DFT results

Q: What does r²SCAN give for interstitial H at the Σ5 (210)[001] symmetric tilt grain boundary in L12 Al3Sc (2.68 solute atoms per nm²)?
A: The shortest H-Al distance is 1.78 Å, the shortest H-Sc distance is 2.03 Å and the expansion normal to the boundary, relative to the clean one is 0.02 Å.

Task: estimate the r²SCAN-D4//PBE0-D3(BJ) result for the gas-phase reaction TaCl5 + NH3 → TaCl4(NH2) + HCl (remark: not checked against measurements).
Answer: reaction enthalpy at 298 K 19.6 kJ/mol